formula & space group & theory & calculated band gap Eg [eV] \\
\hline
LiNaN2O6 & R-3, No. 148 & B3LYP & 5.28 \\